Task: estimate the r²SCAN result for CuPd₂P in Pnma.
Answer: mean Bader charge (Pd) -0.08 e, mean Bader charge (Cu) 0.34 e and mean Bader charge (P) -0.18 e

Task: estimate the r²SCAN result for RhAg₄F₇ in F4̄3m.
Answer: mean Bader charge (Ag) 0.77 e, mean Bader charge (Rh) 1.69 e and mean Bader charge (F) -0.68 e

Task: estimate the r²SCAN result for CaAuZn4 in Cmcm.
Answer: mean Bader charge (Ca) 1.39 e, mean Bader charge (Au) -1.11 e and mean Bader charge (Zn) -0.07 e

Q: What does r²SCAN give for Zn₈AuIr₂ in Cmmm?
A: The mean Bader charge (Ir) is -1.05 e, the mean Bader charge (Au) is -1.08 e and the mean Bader charge (Zn) is 0.40 e.

Task: estimate the r2SCAN+rVV10 result for Y₆As₂Te₃S in C2/m.
Answer: mean Bader charge (Y) 1.70 e, mean Bader charge (As) -2.03 e, mean Bader charge (Te) -1.44 e and mean Bader charge (S) -1.83 e

Q: What does r²SCAN give for Zn₁₂Rh₅Sr₂ in R3̄m?
A: The mean Bader charge (Sr) is 1.34 e, the mean Bader charge (Rh) is -0.62 e and the mean Bader charge (Zn) is 0.03 e.

Task: estimate the r2SCAN+rVV10 result for NH₄EuS₂O₈ in P2₁/c.
Answer: mean Bader charge (N) -1.16 e, mean Bader charge (H) 0.51 e, mean Bader charge (Eu) 2.23 e, mean Bader charge (S) 4.08 e and mean Bader charge (O) -1.41 e

Q: What does r²SCAN give for Cu₂Ni₃Hf₂ in C2/m?
A: The mean Bader charge (Hf) is 1.61 e, the mean Bader charge (Ni) is -0.73 e and the mean Bader charge (Cu) is -0.52 e.

Q: What does r2SCAN+rVV10 give for ScBi₂Tl₃Se₆ in C2/m?
A: The mean Bader charge (Tl) is 0.56 e, the mean Bader charge (Bi) is 1.16 e, the mean Bader charge (Sc) is 1.80 e and the mean Bader charge (Se) is -0.97 e.

Q: What does r²SCAN give for NiCoFeCr in Pm?
A: The mean Bader charge (Cr) is 0.71 e, the mean Bader charge (Fe) is 0.05 e, the mean Bader charge (Co) is -0.29 e and the mean Bader charge (Ni) is -0.46 e.

Q: What does r²SCAN give for Hg₂WO₄ (mercurous tungstate) in C2/c?
A: The mean Bader charge (Hg) is 0.65 e, the mean Bader charge (W) is 3.05 e and the mean Bader charge (O) is -1.09 e.

Task: estimate the r²SCAN result for Ag3Mg2(PO4)3 in C2/c.
Answer: mean Bader charge (Ag) 0.96 e, mean Bader charge (Mg) 1.78 e, mean Bader charge (P) 3.87 e and mean Bader charge (O) -1.50 e

Q: What does r²SCAN give for Sr3Mg3Sn8 in Immm?
A: The mean Bader charge (Sr) is 1.36 e, the mean Bader charge (Mg) is 1.25 e and the mean Bader charge (Sn) is -0.98 e.

Q: What does r2SCAN+rVV10 give for HgS in Pmmn?
A: The mean Bader charge (Hg) is 0.55 e and the mean Bader charge (S) is -0.55 e.

Q: What does r²SCAN give for FeB-type AgYb?
A: The mean Bader charge (Yb) is 1.27 e and the mean Bader charge (Ag) is -1.27 e.

Task: estimate the r²SCAN result for Al₄AgPtY₂ in Amm2.
Answer: mean Bader charge (Y) 1.61 e, mean Bader charge (Pt) -3.79 e, mean Bader charge (Ag) -2.43 e and mean Bader charge (Al) 0.75 e

Task: estimate the r²SCAN result for Ga₂O₃ (gallium oxide) in R3̄.
Answer: mean Bader charge (Ga) 1.99 e and mean Bader charge (O) -1.33 e

Q: What does r²SCAN give for BiPt₈La₃ in R3m?
A: The mean Bader charge (La) is 1.60 e, the mean Bader charge (Pt) is -0.64 e and the mean Bader charge (Bi) is 0.30 e.

Q: What does r2SCAN+U give for Bi6VO8(PO4)2 in C2?
A: The mean Bader charge (Bi) is 2.02 e, the mean Bader charge (V) is 2.24 e, the mean Bader charge (P) is 3.85 e and the mean Bader charge (O) is -1.38 e.

Q: What does r²SCAN give for Pd₃K₂As in R3̄m?
A: The mean Bader charge (K) is 0.71 e, the mean Bader charge (Pd) is -0.32 e and the mean Bader charge (As) is -0.46 e.

Q: What does r²SCAN give for Al₂Y₁₁Ge₈ in I4/mmm?
A: The mean Bader charge (Y) is 1.58 e, the mean Bader charge (Al) is -0.86 e and the mean Bader charge (Ge) is -1.95 e.

Task: estimate the r2SCAN+rVV10 result for AgI₂Br₄ in P1.
Answer: mean Bader charge (Ag) 0.56 e, mean Bader charge (I) 0.26 e and mean Bader charge (Br) -0.27 e

Task: estimate the r2SCAN+U result for MnH₂P₂O₇ (manganese dihydrogen diphosphate) in C2/c.
Answer: mean Bader charge (Mn) 1.65 e, mean Bader charge (H) 0.67 e, mean Bader charge (P) 3.88 e and mean Bader charge (O) -1.54 e

Q: What does r²SCAN give for Ga₃Au₂Sc₃ in P6̄2m?
A: The mean Bader charge (Sc) is 1.60 e, the mean Bader charge (Au) is -1.63 e and the mean Bader charge (Ga) is -0.51 e.